Simulation summary

The Sn_Ga defect in GaZnTa4C2 [P-6m2, No. 187] (1 out of 4) was studied in HSE06 (remark: doubtful), where its substitution energy equals 0.8 eV.
PdRh5Mn6 [Cmmm, No. 65] was studied in PBEsol, where its computed electronic band gap equals 0.0 eV.
Cd2OSe [I-42d, No. 122] was studied in r²SCANh, where its computed electronic band gap equals 0.8 eV.
Within PBEsol, the (11-20) In6Ni3Pd surface [P3m1, No. 156] (4.4 Å thin film) is found to have a specific surface energy of 1.1 J/m2.
Within r²SCAN, the (110) CrScO4 surface [I4_1/amd, No. 141] (4.8 Å thin film) is found to have an electron affinity of 5.4 eV.
Within AM05, FeIr3 [Pm-3m] (remark: doubtful) is found to have a density of states N(E) averaged over approximately EF ± 0.4 eV of 1.144 states/eV per atom and a maximum site-projected spin moment of 0.000 Bohr magnetons.
Within r²SCAN, the Au_Ti defect in MoSi2-type PdTi2 (1 out of 18) is found to have a unit cell dimension a of 3.088 angstrom, a c-axis length of 10.05 angstrom, a mean distance between the dopant and its 14 nearest neighbours of 2.967 angstrom and a per-atom volume change ΔV/V0 of 0.246 %.
A free-standing 2D crystal of PtS2 [R-3m, No. 166] (1 monolayer) was studied in LDA, where its electron affinity equals 4.8 eV.
The Zn_Cd defect in CdAg2SiSe4 [I-42m, No. 121] (1 out of 4) was studied in r²SCAN, where its substitution energy equals 0.1 eV.
the (010) PdAg2O2 surface [Immm, No. 71] (4.5 Å thin film) was studied in PBEsol, where its specific surface energy equals 0.9 J/m2.
Within PBEsol, Ag3Fr3Sb2 [R-3m, No. 166] is found to have an average volume per atom of 37 A^3/atom.
Within r²SCAN, the (110) MnBaAs2O8 surface [C2/m, No. 12] (8.9 Å thin film) (remark: not the ground state) is found to have an electron affinity of 4.8 eV.
Within SCAN+rVV10, the neutral Vac_W defect (site 3 of 3) in W3VSe8 [Pmm2, No. 25] (24-atom simulation cell) (remark: doubtful) is found to have a net spin magnetic moment per cell of 1.677 Bohr magnetons.
The neutral Si_Al defect in Al3PdLa3Si2 [P31m, No. 157] (27-atom supercell, referenced to the pure elements) was studied in PBEsol, where its formation enthalpy equals 0.2 eV.
The neutral V_As defect (site 2 of 3) in Cu3MgBa2As4 [P-4m2, No. 115] (30-atom supercell, referenced to the pure elements) was studied in r²SCAN, where its formation enthalpy equals 0.8 eV.
The Ga_Ti defect in LiNbO3-type TiMgO3 [R3c, No. 161] (1 out of 8) was studied in LDA, where its computed maximum bandgap in the neighbourhood of the Fermi energy equals 3.257 eV and its computed energy gap between occupied and unoccupied states equals 0.000 eV. In the lab, undoped TiMgO3 (geikielite, R-3) shows a band gap of 3.7 eV.